First-principles data

With PBEsol, we obtain for C1 N2 Ti2 V1 (P3m1) a density of states within about 0.2 eV of the Fermi level of 0.441 states/eV per atom, a shear modulus (Hill average) of 208.1 GPa, a Young's modulus (Hill average) of 508.2 GPa, an elastic constant C11 of 570.9 GPa, an elastic constant C12 of 151.8 GPa and an elastic constant C13 of 185.8 GPa.

With PBEsol, we obtain for the (0001) surface of lutecium (Lu) (P6_3/mmc) (5.5 Å film) a density of states within about 0.2 eV of the Fermi level of 2.710 states/eV per atom.

Calculations on ordered NiGe0.5Si0.5 (P2_1/m) with PBEsol yield a density of states within about 0.2 eV of the Fermi level of 0.316 states/eV per atom.

With PBE+D3(BJ), we obtain for a nanosheet of Cu1 O2 Sn1 (P4mm) (3 layers) a density of states within about 0.2 eV of the Fermi level of 0.339 states/eV per atom.